First-principles data

DFT-r2SCAN run on ScMg3Ag2 (Pmc21) finished: ΔEf = -0.2 eV per atom
r2SCAN+U run on BiNiSc₂O₆ (R3, #146) finished: electron effective mass for density of states calculations = 2.1 m_0, NC (300 K) = 7.6e+19 cm^-3, ΔE to next CB (same spin) = 2.78 eV, effective hole mass = 14 m_0, effective hole mass for density of states calculations = 22 m_0, valence band effective density of states Nv at 300 K = 2.6e+21 cm^-3
r2SCAN+rVV10 run on C₃H₇N₃O₅ (C2/c, #15) finished: K0 = 26 GPa
DFT-HSE06 run on Ni₂CoSe₄ (P1̄, #2) finished: calculated band gap Eg = 0.0 eV
DFT-r2SCAN run on TiNbPt₁₄ (P4/mmm, #123) finished: orbital-resolved DOS at EF for Ti 3d (eV⁻¹ per Ti atom) = 0.54, orbital-resolved DOS at EF for Nb 4d (eV⁻¹ per Nb atom) = 0.36, orbital-resolved DOS at EF for Pt 5d (eV⁻¹ per Pt atom) = 0.88
DFT-r2SCAN run on Ca₅Sn (Cmmm, #65) finished: Fermi-level DOS including spin-orbit effects = 0.59 per eV per atom
r2SCAN+U run on VP₄O₁₂ (C2/c, #15) finished: volume per atom = 12 Å3/atom
DFT-r2SCAN run on BaBeNpS4 (P21/m) finished: sulfur 3p band centre (filled states only, valence band top at zero) = -2.46 eV
r2SCAN+rVV10 run on C6H2N3Cl3 (P21) finished: electron effective mass perpendicular to the ab plane = 2.8 m_0, conduction-band effective mass along b = 11 m_0, electron effective mass along [100] = 19 m_0
DFT-r2SCAN run on Sc4Ni2CuGa (R-3m) finished: free-carrier plasma frequency = 4.16 eV, Fermi-surface rms average of vF = 4.36 ×10⁵ m/s, interconnect figure of merit ρλ = 12.8 ×10⁻¹⁶ Ω m², plasma frequency along the direction where it is lowest = 4.08 eV, largest principal plasma frequency = 4.20 eV, ρλ product along the best axis = 12.6 ×10⁻¹⁶ Ω m²
r2SCAN+rVV10 run on Ba₈PdPt₃ (R3̄m, #166) finished: K0 = 15 GPa
DFT-r2SCAN run on CsNaSnF6 (P312) finished: nearest-neighbour Sn–F distance = 1.98 angstrom, nearest-neighbour Na–F distance = 2.31 angstrom, nearest-neighbour Cs–F distance = 3.01 angstrom
r2SCAN+SOC run on Na₆Ge₂S₇ (C2/c, #15) finished: VB spin splitting = 0.00 meV, valence-band spin-splitting strength αv = 0.00 eV Å, spin-orbit-induced spin splitting in the conduction band = 0.00 meV, conduction band spin splitting parameter αc = 0.00 eV Å
DFT-r2SCAN run on SrCu₂Sn₂ (C2/m, #12) finished: Cu–Cu nearest-neighbor distance = 2.57 angstrom, nearest-neighbour Cu–Sn distance = 2.61 angstrom, nearest-neighbour Sr–Cu distance = 3.20 angstrom
r2SCAN+rVV10 run on FrCuPuS₃ (Cmcm, #63) finished: ΔEf = -1.5 eV per atom
DFT-r2SCAN run on YMnPt₆ (P4/mmm, #123) finished: Y 4d orbital occupancy per atom = 2.2, centre of gravity of the occupied Y 4d states with respect to the Fermi energy = -3.40 eV, Mn 3d orbital occupancy per atom = 5.5, centre of gravity of the occupied Mn 3d states with respect to the Fermi energy = -2.85 eV, Pt 5d orbital occupancy per atom = 9.0, centre of gravity of the occupied Pt 5d states with respect to the Fermi energy = -3.22 eV
DFT-r2SCAN run on SrCoGe3 (I4mm) finished: unscreened intraband plasma energy = 3.66 eV, lowest principal unscreened plasma frequency = 3.29 eV, lowest plasmon energy = 15.64 eV, plasmonic figure of merit −ε′/ε″ at 633 nm = 0.02, total solar absorptance of an opaque surface = 41 %, T_lum (film thickness 10 nm) = 25 %
r2SCAN+U run on KBe₃NiF₉ (P6̄c2, #188) finished: volume per atom = 13 Å3/atom
r2SCAN+rVV10 run on Li₂ReCl₆ (R3̄, #148) finished: net spin moment = 0.0 μ_B/atom
DFT-HSE06 run on BaCoP₂O₇ (P2₁/c, #14) finished: calculated band gap Eg = 4.9 eV
DFT-r2SCAN run on YFeAl₃ (Pnma, #62) finished: principal EFG component Vzz at the Y site = 6.16 ×10²¹ V/m², EFG asymmetry (Y) = 0.74, principal EFG component Vzz at the Fe site = 2.23 ×10²¹ V/m², EFG asymmetry (Fe) = 0.71
DFT-r2SCAN run on CuInF₅ (C2/c, #15) finished: ΔEf = -2.4 eV per atom
DFT-r2SCAN run on Rb2NaAlO3 (C2/m) finished: CB effective mass me* at 19° from the a* direction = 0.40 m_0, conduction-band effective mass along b = 0.42 m_0, me* at 19° from c = 0.43 m_0
DFT-r2SCAN run on ScMg₂Au₈ (C2/m, #12) finished: unscreened intraband plasma energy = 5.01 eV, lowest principal unscreened plasma frequency = 4.85 eV, plasmonic figure of merit −ε′/ε″ at 633 nm = 0.65, total solar absorptance of an opaque surface = 33 %, T_lum (film thickness 10 nm) = 25 %, bandwidth of hyperbolic dispersion = 0.00 eV
DFT-r2SCAN run on YZn₂Ge (P4/mmm, #123) finished: D(EF) = 0.26 per eV per atom
r2SCAN+U run on Ni₂(OH)₃Cl (R3̄m, #166) finished: local magnetic moment on O = 0.05 μ_B, local magnetic moment on Cl = 0.09 μ_B
DFT-r2SCAN run on Sr₄Ca₃Pd₂ (C2/m, #12) finished: stiffness matrix element C46 = -0.8 GPa
DFT-r2SCAN run on K₂InGaF₆ (R3̄, #148) finished: avg. Bader charge (K) = 0.90 e, avg. Bader charge (In) = 0.96 e, avg. Bader charge (Ga) = 2.18 e, avg. Bader charge (F) = -0.82 e
r2SCAN+rVV10 run on Sc₃PoI₇ (P3m1, #156) finished: Sc 3d orbital occupancy per atom = 1.6, Po 6p orbital occupancy per atom = 4.5, polonium 6p band centre (filled states only, valence band top at zero) = -0.99 eV, I 5p orbital occupancy per atom = 5.3, iodine 5p band centre (filled states only, valence band top at zero) = -2.11 eV
DFT-r2SCAN run on Ac₄TiO₄Se₄ (C2/m, #12) finished: conduction-band effective mass along b = 0.33 m_0, CB effective mass me* at 12° from the a* direction = 26 m_0
DFT-r2SCAN run on Y₄ScS₅ (I4/mmm, #139) finished: ⟨V_Bader⟩(Y) = 15.0 Å^3, ⟨V_Bader⟩(Sc) = 11.8 Å^3, ⟨V_Bader⟩(S) = 26.6 Å^3
r2SCAN+U run on Na₂SrWF₈ (Pmmm, #47) finished: electron effective mass along [100] = 0.63 m_0, conduction-band effective mass along b = 44 m_0